Simulation summary

Interstitial Rh in 4H-SiC (P63mc) (4H polytype, charge +2, spin 1/2, about Cs symmetry, nucleus: Si with 4 C at 1.86 to 1.88 Å, 4.05 Å from the atom with the most spin) was studied in DD-PBE0 on HSE06 geometries, where its local spin population from Voronoi analysis equals 0.036 electrons.